{"formula": "RuSc on amorphous ZrO2", "xc": "r2SCAN", "remark": "a learned potential made the glass; this method failed a lab check: effective work function on HfO₂", "metal gate effective work function [eV]": 3.724}
{"formula": "orthorhombic CaH2(011)/cubic La2O3(110)", "xc": "r2SCAN+rVV10 with HSE06 band edges", "valence-band edge of CaH2 above that of La2O3 [eV]": 0.99, "conduction-band edge of CaH2 above that of La2O3 [eV]": 0.21}